According to r2SCAN, orthorhombic Rb2Pd3US6 (Fmmm) has a rigidity modulus of 11.2 GPa, a Young's modulus of elasticity of 29.9 GPa, a Poisson's ratio of 0.33, a ρ_calc of 5.01 g/cm³, an inverse volume compressibility of 26.8 GPa and a Ranganathan–Ostoja-Starzewski anisotropy index of 1.1.

According to r2SCAN, orthorhombic Rb2C2 (Pnma) has a rigidity modulus of 7.9 GPa, a Young's modulus of elasticity of 20.8 GPa, a Poisson's ratio of 0.32, a ρ_calc of 2.98 g/cm³, an inverse volume compressibility of 19.6 GPa and a Ranganathan–Ostoja-Starzewski anisotropy index of 0.25.

According to r2SCAN, tetragonal NbNiAl2 (P4/mmm) has a rigidity modulus of 84.9 GPa, a Young's modulus of elasticity of 217 GPa, a Poisson's ratio of 0.28, a ρ_calc of 6.03 g/cm³, an inverse volume compressibility of 164 GPa and a Ranganathan–Ostoja-Starzewski anisotropy index of 0.74.

At the r2SCAN level, tetragonal Li4RhH5 (I4/mmm) shows a rigidity modulus of 36.4 GPa, a Young's modulus of elasticity of 87.9 GPa, a Poisson's ratio of 0.21, a ρ_calc of 2.73 g/cm³, an inverse volume compressibility of 48.5 GPa and a Ranganathan–Ostoja-Starzewski anisotropy index of 0.42. As measured, Li4RhH5 (orthorhombic, Cmcm) has a density of 2.895 g/cm³ (single crystal, X-ray density from unit cell, single-crystal X-ray diffraction).

At the r2SCAN level, orthorhombic Sr2MgZn2 (Immm) shows a rigidity modulus of 15.4 GPa, a Young's modulus of elasticity of 39.5 GPa, a Poisson's ratio of 0.28, a ρ_calc of 3.80 g/cm³, an inverse volume compressibility of 29.9 GPa and a Ranganathan–Ostoja-Starzewski anisotropy index of 0.54.

According to r2SCAN, tetragonal CoNi4Ga5 (P4/mmm) has a rigidity modulus of 60.7 GPa, a Young's modulus of elasticity of 163 GPa, a Poisson's ratio of 0.35, a ρ_calc of 8.98 g/cm³, an inverse volume compressibility of 178 GPa and a Ranganathan–Ostoja-Starzewski anisotropy index of 2.4.

According to r2SCAN, rhombohedral YHfZn17 (R3m) has a rigidity modulus of 65.8 GPa, a Young's modulus of elasticity of 163 GPa, a Poisson's ratio of 0.24, a ρ_calc of 8.04 g/cm³, an inverse volume compressibility of 104 GPa and a Ranganathan–Ostoja-Starzewski anisotropy index of 0.01.

According to r2SCAN, tetragonal ScCo4Ga8 (I4/mmm) has a rigidity modulus of 71.1 GPa, a Young's modulus of elasticity of 179 GPa, a Poisson's ratio of 0.26, a ρ_calc of 7.81 g/cm³, an inverse volume compressibility of 125 GPa and a Ranganathan–Ostoja-Starzewski anisotropy index of 0.04.

According to r2SCAN, orthorhombic VNiB (Cmcm) has a rigidity modulus of 163 GPa, a Young's modulus of elasticity of 405 GPa, a Poisson's ratio of 0.24, a ρ_calc of 7.04 g/cm³, an inverse volume compressibility of 262 GPa and a Ranganathan–Ostoja-Starzewski anisotropy index of 0.61.

According to r2SCAN, Na4BiInO6 (C2) has a rigidity modulus of 52.9 GPa, a Young's modulus of elasticity of 131 GPa, a Poisson's ratio of 0.24, a ρ_calc of 5.61 g/cm³, an inverse volume compressibility of 80.8 GPa and a Ranganathan–Ostoja-Starzewski anisotropy index of 0.31.

At the r2SCAN level, Sr5Mn2N6 (C2/c) shows a rigidity modulus of 40.5 GPa, a Young's modulus of elasticity of 104 GPa, a Poisson's ratio of 0.28, a ρ_calc of 4.75 g/cm³, an inverse volume compressibility of 79.5 GPa and a Ranganathan–Ostoja-Starzewski anisotropy index of 0.35.

According to r2SCAN, L12 NbRh3 has a rigidity modulus of 159 GPa, a Young's modulus of elasticity of 399 GPa, a Poisson's ratio of 0.26, a ρ_calc of 11.5 g/cm³, an inverse volume compressibility of 274 GPa and a Ranganathan–Ostoja-Starzewski anisotropy index of 0.30.